Calculated properties

| Formula | Space group | System | Functional | Remark | Energy of substitution [eV] |
|---|---|---|---|---|---|
| Sc2SbS | R-3m | Te substituting for S, 1 in 7 | DFT (r2SCAN) | - | 1.65 |
| hexagonal cadmium(II) telluride | - | Ge_Te center, 1-in-18 replacement | r2SCAN+SOC | doubtful: it includes the strain energy of another functional's geometry | 3.22 |
| Ga2AlN3 | Pm, no. 6 | In_Al center (site 2 of 2), 1-in-8 replacement | r2SCAN+rVV10 | - | 3.41 |
| Fe4AlSi3 | P4/mmm | Zn substituting for Al, 1 in 4 | r2SCAN+SOC | - | 1.55 |
| CsNaTiO3 | Cmcm, no. 63 | Br_O center (6-fold site), 1-in-24 replacement | hybrid DFT (HSE06) | - | 3.09 |
| Sc7Cl12 | R-3, no. 148 | Zr_Sc center (6-fold site), 1-in-14 replacement | vdW-DF-cx | - | 1.29 |
| In3Ga2AsSb4 | P1, no. 1 | Si_In center (next to 1 As and 3 Sb), 1-in-9 replacement | DFT (PBEsol) | doubtful | 0.98 |
| SnGe2SiSe8 | P2 | In substituting for Ge (site 2 of 2), 1 in 8 | hybrid DFT (HSE06) | doubtful: it includes the strain energy of another functional's geometry | 0.71 |
| Mg3V2O8 (magnesium orthovanadate) | Cmce, no. 64 | Ru_V center, 1-in-4 replacement | hybrid DFT (HSE06) | - | 7.29 |
| ScCu2O4 | C2/c, no. 15 | La_Sc center, 1-in-4 replacement | MACE-MPA-0 (machine-learned potential) | - | -0.12 |
| La5Pd2Al | Fmmm, no. 69 | Ge_Al center, 1-in-4 replacement | rev-vdW-DF2 | doubtful: it includes the strain energy of another functional's geometry | -1.02 |
| Ta3B2 | P4/mbm, no. 127 | Au_Ta center (12-fold site), 1-in-18 replacement | GAM | doubtful: it includes the strain energy of another functional's geometry | 2.28 |
| K2TlInO4 | P2/m, no. 10 | Cd_Tl center, 1-in-6 replacement | PET-OMat-S (machine-learned potential) | - | 0.20 |
| SiC (carborundum) | P3m1, no. 156 | Te_Si center (site 4 of 5), 1-in-20 replacement | MACE-MPA-0 (machine-learned potential) | - | 5.02 |
| MoSi2-type Au2Al | - | Cu_Al center, 1-in-9 replacement | DFT (r2SCAN) | - | 0.84 |
| Mo7Cr | R-3m, no. 166 | Cu_Cr center, 1-in-4 replacement | hybrid DFT (HSE06) | doubtful | 0.05 |
| MgMoRh2 | P4/mmm, no. 123 | In_Mg center, 1-in-8 replacement | DFT (PBEsol) | - | -0.28 |
| MnSe (manganese(II) selenide) | Amm2, no. 38 | As_Se center (5-fold site), 1-in-12 replacement | DFT (LDA) | doubtful: it includes the strain energy of another functional's geometry | 1.15 |
| Ag2HgI4 | I-42m | Cd substituting for Hg, 1 in 8 | SevenNet-0 (machine-learned potential) | - | -0.91 |
| GaVO4 (gallium orthovanadate) | Cmcm, no. 63 | Nb_V center, 1-in-6 replacement | DFT (PBEsol) | doubtful: two programs disagree under PBEsol | -0.36 |
| Al8C3N4 | R-3m, no. 166 | Br_C center (4-fold site), 1-in-9 replacement | PET-MAD-S 1.6 (machine-learned potential) | - | 0.95 |
| Hf4O | C2/c, no. 15 | Zr_Hf center (14-fold site), 1-in-24 replacement | DFT (PBEsol) | - | -0.06 |
| β-zinc molybdenum oxide | - | Mg_Mo center, 1-in-4 replacement | DFT (r2SCAN) | doubtful | 7.43 |
| melilite-type Sr2MnGe2O7 | - | S_O center (site 2 of 3), 1-in-28 replacement | r2SCAN+rVV10 | doubtful: it includes the strain energy of another functional's geometry | 2.07 |